Crystal & Space group & Method & Lowest zone-centre optic mode frequency (negative when imaginary) [cm⁻¹] \\
\hline
Co$_{4}$Ga$_{3}$Al & R$\bar{3}$m & GGA-PBEsol & 137.1 \\
Mn$_{2}$Al$_{2}$Si & P$\bar{3}$m1 & MACE-MPA-0 (machine-learned potential) & 110.2 \\
AuIn3P2Te2 & P-4m2 & GGA-PBEsol & 17.92 \\
Hf$_{3}$RhCo$_{2}$Al$_{3}$ & P$\bar{6}$2m & MACE-MPA-0 (machine-learned potential) & 79.24 \\
Ca2AgHgAs2 & P-6m2 & MACE-MPA-0 (machine-learned potential) & -45.19 \\
YIn2AlP4 & I4/mmm & PET-MAD-S 1.6 (machine-learned potential) & -180.4 \\
Ca2ZnSn2 & C2/m & GGA-PBEsol & 60.33 \\
Ti$_{5}$N$_{4}$ & R$\bar{3}$m & PET-MAD-S 1.6 (machine-learned potential) & 87.94 \\
Au$_{2}$AgSn & R3m & HSE & 51.45 \\
TaAu5 & Cmmm & GGA-PBEsol & 56.54 \\
LiTaSe$_{3}$ & R3c & GGA-PBEsol & 44.27 \\
CoAu$_{3}$Sn$_{4}$ & P$\bar{3}$m1 & MACE-MPA-0 (machine-learned potential) & 41.82 \\
alpha-Co & P6$_{3}$/mmc & GGA-PBEsol & 161.6 \\
TaMo$_{2}$CN$_{2}$ & P3m1 & PET-OMat-S (machine-learned potential) & 131.2 \\
In$_{2}$SnP & P6$_{3}$/mmc & MACE-MPA-0 (machine-learned potential) & 27.96 \\
tetragonal Fe4UC4 & I4/m, #87 & GGA-PBEsol & 113.5 \\